wurtzite GaN (P63mc), Cd on Ga's site next to interstitial F, charge -1, spin 1/2, about C1 symmetry, nucleus: N with 3 Ga at 1.88 to 2.02 Å and 1 Cd at 2.52 Å, with the most spin by DD-PBE0 on HSE06 geometries -> ¹⁴N Fermi contact hyperfine constant 23.2 MHz, ¹⁴N anisotropic hyperfine constant b (A∥ = a + 2b) 34.4 MHz, ¹⁴N nuclear quadrupole coupling constant 4.48 MHz, N↑ − N↓ in the atom's Voronoi cell 0.723 electrons
V_O near the amorphous-Al2O3/ZnO(11-20) interface, 1.3 Å into the amorphous Al2O3 from interface 2, at a site bonded to 2 Al + 1 Zn, Fermi level at the VBM of ZnO, against O2 molecules by HISS (remark: one site in one model; not checked against measurements) -> formation energy of the 0 charge state 5.87 eV
dissociation of adsorbed cyclo[C(CH2CH3)CH2CH2CH2CH] into cyclo[C(CH2CH3)CH2CH2CHCH]* and H* on Rh(100) by harmonic transition-state theory on RPBE//rev-vdW-DF2 -> common logarithm of the rate constant of the back reaction in s⁻¹ per site, at 300 °C and unit coverages 7.0, base-10 logarithm of the reactive sticking coefficient at 300 °C -8.3
Ti(CH3)4···Al(CH3)2F product complex formed by gas-phase ligand exchange between Ti(CH3)3F and Al(CH3)3, singlet spin state by PBE0-D3(BJ)//ωB97X-D3(BJ) (remark: not checked against measurements) -> H_rel (298 K, separated reactants as zero) -56.2 kJ mol⁻¹
step HCOOH* + F* → HCOO* + HF* on Ru(0001) with a preadsorbed F coverage of 11.8 nm⁻², surface cell area 1.02 nm² by RPBE//rev-vdW-DF2 (remark: an adsorbed state may be short-lived; only an estimate, as no saddle converged) -> E_a of the reverse step, with the products adsorbed apart as the reference 0.99 eV
monoclinic ZrO2 (P21/c), interstitial Pd, minimum-energy geometry along the jump path by DFT (PBEsol) (remark: not checked against measurements) -> defect relaxation volume in charge state +2 at E_F = E_VBM 10.4 Å3, relaxation volume ΔV_rel of the +2 charge state, Fermi energy at the conduction band edge 12.3 Å3
H-terminated Ge(100)-(2×1) (one H per dimer atom), band of the Ge-N stretch of N bonded to two C and Ge (mixed with the skeletal bend at N bonded to two C and Ge; the higher in wavenumber of 2 such; one mode per cell) at the reacting site after the step Ge-H* + Hf(NEtMe)4 → Ge-NEtMe* + HfH(NEtMe)3, cell area 1.3 nm² by rev-vdW-DF2 (remark: the product may have lower forms) -> average bond length for the stretching mode 1.871 Å
surface reaction NH3(ads) + F(ads) → NH2(ads) + HF(ads) on Al/Ru-terminated RuAl(110) by harmonic transition-state theory on rev-vdW-DF2 (remark: this method missed its lab check on barriers) -> log10 of the forward rate constant in s⁻¹ at 200 °C, per site at unit coverages -0.9, log10 of the forward rate constant in s⁻¹ at 300 °C, per site at unit coverages 1.3, log10 of the forward rate constant in s⁻¹ at 400 °C, per site at unit coverages 2.8, common logarithm of the rate constant of the back reaction in s⁻¹ per site, at 300 °C and unit coverages 9.8
diamond cubic Si (Fd-3m), interstitial C next to interstitial F, net spin 1 μB at charge 0 and 0 μB at charge -1 by DD-r2SCAN + one-dimensional multiphonon theory with HSE06 coupling (remark: other routes probably dominate; such values missed their lab check badly, and real capture can be far faster) -> direct multiphonon electron capture cross-section at 300 K, charge state 0 6.6e-17 cm²
alpha-Al2O3, Hg-on-Al substitution, charge +1, spin 1, about C3 symmetry, nucleus: Al with 6 O at 1.82 to 1.97 Å, 2.9 Å from the atom with the most spin, mean of 3 alike by r2SCAN on HSE06 geometries -> aluminum-27 nuclear quadrupole coupling eQV_zz/h -2.80 MHz, N↑ − N↓ in the atom's Voronoi cell -0.004 electrons
the reaction Mo(cyclo[CCHCHCHCHCH])* → Mo* + cyclo[CCHCHCHCHCH]* on Mo/Si-terminated tetragonal MoSi2(110) by optB88-vdW//rev-vdW-DF2 (remark: this method puts whole depositions too far uphill) -> reaction energy at infinite separation of the adsorbed species 1.34 eV
a-InZnO (In:Zn = 2:1), O atom (bonded to 3 In and 1 Zn; 3.68 Å from the defect) at an O vacancy holding one H (charge +1; as H on metal; the missing O was bonded to 3 In; nearest metals In at 2.1 Å, In at 2.2 Å, In at 2.5 Å, Zn at 3.1 Å and Zn at 3.1 Å) by DFT (r2SCAN) (remark: such values missed their lab check; a learned potential made the glass) -> ¹⁷O quadrupolar coupling constant C_Q 3.82 MHz, electric-field-gradient (EFG) asymmetry η 0.70
one Se atom on free-standing graphene with a single C vacancy whose 3 rim atoms are replaced by N by HSE06-D3(BJ) on r2SCAN+rVV10 geometries (remark: barely checked against measurements) -> adsorption energy E_ads at the most favourable site (referenced to the free atom, positive means bound) 1.60 eV
α-cristobalite SiO2(101) with 4.9 single silanols per nm², O atom (in C3H11AlNO3; bonded to 2 O) of the adsorbed product of the step O-AlH2(NMe3)* + O3 → O-AlH(NMe3)(OOOH)* (earlier: AlH3(NMe3) binds at O-H and loses H as H2), coverage 0.61 per nm² by r2SCAN ΔSCF on r2SCAN+rVV10 geometries (remark: its lab check passed, but had no case like this; the product may have lower forms; less sure, as electrons probably drifted into a level that the hole pulls down) -> O 1s binding energy (referenced to the vacuum level of the adsorbate-free surface, calibrated to one measured line) 541.65 eV, O 1s core-level shift with respect to the substrate line 3.67 eV, final-state (screening) contribution to the O 1s binding energy shift from the substrate line -0.10 eV
Al diffusion in Mo (bulk) by DFT (PBEsol) (remark: the same calculation in r2SCAN missed its lab check) -> overall diffusion activation energy (migration plus any defect formation) 4.27 eV
a-InGaO (In:Ga = 2:1), O atom (bonded to 3 In and 1 Ga; to 2 In and 1 Ga without the defect; 2.85 Å from the defect) at interstitial H (charge -1; as H on metal; nearest metals In at 1.8 Å, Ga at 2.5 Å, Ga at 2.8 Å, Ga at 2.9 Å and Ga at 3.0 Å) by DFT (r2SCAN) (remark: not checked against measurements; a learned potential made the glass; usually not the lowest form at this charge; includes a lasting rearrangement of the glass; without the cell's charged background, about 0.2 eV higher per unit of positive charge; with the core hole its sign may differ) -> initial-state O 1s binding energy relative to the average for oxygen in the defect-free film 0.72 eV, initial-state chemical shift of the O 1s XPS binding energy from the same atom's defect-free value 0.16 eV
non-crystalline Ga2O3, Ga atom (bonded to 4 O; 3.33 Å from the defect) at an O vacancy holding one H (charge -1; as H on metal; the missing O was bonded to 3 Ga; nearest metals Ga at 1.6 Å, Ga at 1.9 Å, Ga at 2.1 Å, Ga at 3.2 Å and Ga at 3.4 Å) by LAK on r2SCAN geometries (remark: such values missed their lab check; a learned potential made the glass; metals trap two of the electrons) -> ⁷¹Ga quadrupole coupling constant (C_Q) 33.4 MHz
Sc-N bond breaking by OH⁻(aq) in ScN modeled as a ScF2(H2O)-NHSc(OH)2(H2O) cluster, hydrolysis reaction, 3 additional explicit waters, etchant concentration 1 mol/L by LC-ωPBE-D3(BJ)/SMD//B3LYP-D4 (remark: this method missed its lab check; includes the metal's uptake of water; the metal may hold too few waters; forms with a further bridge, which can be much lower, were left out) -> ΔG_RC relative to isolated reactants (T = 25 °C) -90.5 kJ mol⁻¹, transition-state Gibbs energy measured from the separated reactants, for breaking of the Sc-N bond and transfer of H, 25 °C -43.9 kJ mol⁻¹, Gibbs free energy of the product complex relative to the separated reactants at 25 °C -149.8 kJ mol⁻¹
amorphous In-Ga-Zn oxide (In:Ga:Zn = 1:3:2), In atom (neighbours O at 2.10, 2.11, 2.11, 2.15 and 2.21 Å; nearest metal Ga at 3.04 Å; 4.73 Å from the defect) at an O vacancy holding one H (charge 0; as H on metal; the missing O was bonded to 1 In and 2 Ga; nearest metals Ga at 1.7 Å, In at 2.2 Å, Ga at 2.8 Å, Ga at 2.8 Å and Ga at 3.3 Å) by DFT (r2SCAN) (remark: a learned potential made the glass; this form is never the stable one in HSE06) -> spin-up minus spin-down s-electron count in the atomic PAW sphere 0.002 electrons, p-orbital spin population in the atom's PAW sphere 0.000 electrons, local d spin magnetization in the PAW sphere 0.000 electrons
protolytic elimination of HCl from GeCl3F + HF to form GeCl2F2 in the gas phase by ωB97X-D3(BJ) -> d(Ge–F) of the new bond in the first product 1.71 Å, Mayer bond order (MBO) of the newly formed Ge–F bond in the first product 1.04, Hirshfeld stockholder charge on the first product's germanium atom 0.58 e, interatomic distance R(H-Cl) of the newly created bond in the second product 1.28 Å, MBO(H–Cl) for the new bond in the second product 0.99
monoclinic HfO2 (P21/c), defect pair of a Ca-on-Hf substitution and a Ta-on-Hf substitution, most favourable atomic arrangement for each defect charge by hybrid DFT (HSE06) (remark: the supercell may bias an open shell's anisotropy; not checked against measurements) -> Fermi level above E_V at which the stable charge state changes between -1 and -2, for a hydrostatic volume change of -1.5% 5.087 eV, Fermi level above E_V at which the stable charge state changes between -1 and -2, for a hydrostatic volume change of +1.5% 4.982 eV, ε(-1/-2) − E_VBM at -2% biaxial (001) strain 5.196 eV, ε(-1/-2) − E_VBM at +2% biaxial (001) strain 4.910 eV, CTL (-1/-2) referenced to the valence band edge at -1% strain, uniaxial loading along [100] 5.078 eV, CTL (-1/-2) referenced to the valence band edge at +1% strain, uniaxial loading along [100] 4.975 eV
gaseous CHClBr2, name: dibromochloromethane by binary-encounter-Bethe (BEB) theory on G0W0 levels//ωB97X-D3(BJ) (remark: not checked against measurements) -> electron energy at the peak of the ionisation cross section 65 eV
zincite (ZnO), Rh-on-Zn substitution, charge +2, spin 1/2, about Cs symmetry, nucleus: Zn with 4 O at 1.94 to 2.00 Å, 3.4 Å from the atom with the most spin, mean of 2 alike by DD-PBE0 on HSE06 geometries -> quadrupole coupling constant of ⁶⁷Zn 18.0 MHz, N↑ − N↓ in the atom's Voronoi cell 0.010 electrons
ZrSiO4 (I41/amd), S on O's site by DFT (r2SCAN) -> Bader charge of the S atom in charge state +4 1.15 e, Bader charge of the S atom in charge state +2 -0.18 e, Bader charge of the S atom in charge state 0 -1.28 e
N2H4* dissociation to 2 NH2* on Ir(111) pre-covered with 7.8 F atoms/nm², 1.03 nm² cell by harmonic transition-state theory on RPBE//rev-vdW-DF2 -> log10 k_f(200 °C) in s⁻¹ 7.0, log10 k_f(300 °C) in s⁻¹ 8.3, log10 k_f(400 °C) in s⁻¹ 9.1, common logarithm of the rate constant of the back reaction in s⁻¹ per site, at 300 °C and unit coverages 6.6
[TiF3(OH)(H2O)2]- in aqueous media, octahedral, one unpaired electron by ωB97M-V/SMD//B3LYP-D4 with no outer waters -> smallest Wiberg bond order among the Ti–F bonds 0.52, max. WBI(Ti–F) 0.58, Wiberg index W_Ti–OH 0.65, Ti–O_w Wiberg bond index (min) 0.19, max. WBI(Ti–OH2) 0.21
reaction Ti(N(CH3)2)3(Cp)* → Ti(CH3NCH2)(N(CH3)2)2(Cp)* + H* on Si-terminated C54-TiSi2(111) precovered with 8.8 Si per nm², surface cell area 1.82 nm² by harmonic transition-state theory on RPBE//rev-vdW-DF2 (remark: the barrier may be too high, as the path starts above the reactants' lowest state; the search may have missed a lower arrangement of the layer; may be too fast, as any rise to the separated fragments isn't counted) -> base-10 logarithm of the reactive sticking coefficient at 300 °C -17.2
cubic CoSi2 (Fm-3m), In-on-Si substitution, chemical potentials bounded by the elemental phases or spontaneous vacancy formation, competing compounds not considered by DFT (r2SCAN) (remark: not checked against measurements; may not be converged with the cell's size) -> In impurity formation energy in the Co-rich limit, referenced to bulk In 1.54 eV, In impurity formation energy in the Si-rich limit, referenced to bulk In 2.15 eV
a-InGaO (In:Ga = 3:1), O atom (bonded to 2 In and 2 Ga at 1.90 to 2.33 Å), defect-free quenched configuration #5 by DFT (r2SCAN) (remark: such values missed their lab check; a learned potential made the glass) -> ¹⁷O quadrupolar coupling constant C_Q -2.45 MHz, electric-field-gradient (EFG) asymmetry η 0.49
subsurface interstitial O under the TiN(100) surface, the most weakly bound atom of an adsorbed layer of 5.6 O atoms/nm² (4 per cell), with the others left on the surface, most stable site 2.15 to 4.3 Å deep by rev-vdW-DF2 (remark: this method missed its lab check on pure metals; metastable, as a structure with a displaced host atom lies over 1 eV lower; reference state: metastable, as a structure with a displaced host atom lies lower) -> E − E(O on surface) 3.36 eV
amorphous phase of In-Ga-Zn-O with 1:2:1 cation stoichiometry, H atom (neighbours Ga at 1.65 Å (which has 3 O), In at 2.07 Å (5 O); nearest O at 2.84 and 2.84 Å) at interstitial H (charge -1; as H on metal; nearest metals Ga at 1.7 Å, In at 2.1 Å, Zn at 3.5 Å, Ga at 3.6 Å and Ga at 3.8 Å) by LAK on r2SCAN geometries (remark: such values missed their lab check, which had only other elements; a learned potential made the glass; usually not the lowest form at this charge; includes a lasting rearrangement of the glass) -> ²H C_Q 0.085 MHz, electric-field-gradient (EFG) asymmetry η 0.02
P-4m2 InAlP2 with 3.4×10²⁰ Si atoms/cm³ occupying 3.12% of the In positions, chemically ordered alloy, periodic neutral impurities, r2SCAN lattice of the undoped host, spin-orbit coupling neglected by TASK on r2SCAN geometries (remark: not checked against measurements) -> number of conduction-band electrons per donor 1